DFT results

| crystal | space group | theory | result |
|---|---|---|---|
| Ge2 Y1 | P6/mmm | r²SCAN | density of states within about 0.2 eV of the Fermi energy 0.460 states/eV per atom; Fermi velocity averaged over the Fermi surface 7.196 10⁵ m/s |
| Ag2 Al1 Ti1 | P4/mmm | r²SCAN | density of states within about 0.2 eV of the Fermi energy 0.528 states/eV per atom; Fermi velocity averaged over the Fermi surface 5.570 10⁵ m/s; spin polarization near the Fermi level 2.86 %; highest spin magnetic moment among all atomic sites 1.039 Bohr magnetons |
| YPtAu4 | F-43m | WC | density of states within about 0.2 eV of the Fermi energy 0.540 states/eV per atom |
| Mg3MnN2O | P4/mmm | r2SCAN+SOC | density of states within about 0.2 eV of the Fermi energy 0.218 states/eV per atom; highest spin magnetic moment among all atomic sites 3.331 Bohr magnetons; largest single-atom μ_orb (magnitude) 0.003 Bohr magnetons |